Computed values

ZnInGaO4 in R3m, Sb on Zn's site, ordered model, charge +2, 1 unpaired electron by HSE06 (remark: its small supercell probably lowers the symmetry) -> nearest-neighbor Sb–O distance (2 O atoms) 1.99 angstrom, Sb–O stretching force constant for the 2 nearest O neighbors 14.4 eV/Å², Sb–O distance (3rd nearest O atom) 2.00 angstrom, k_stretch(Sb–O) for the 3rd nearest O 13.2 eV/Å², d(Sb–O) for the 4th nearest O atom 2.02 angstrom, Sb–O stretching force constant for the 4th nearest O atom 9.1 eV/Å²